formula, space group, case, method, energy relative to the unstrained cell [meV/atom], "mean in-plane stress, positive in tension [GPa]"
Ni9Hf2Mg, No. 123, "+2.4% biaxial strain parallel to (001), zero out-of-plane strain", PET-OMat-S (machine-learned potential), 15.41, 7.750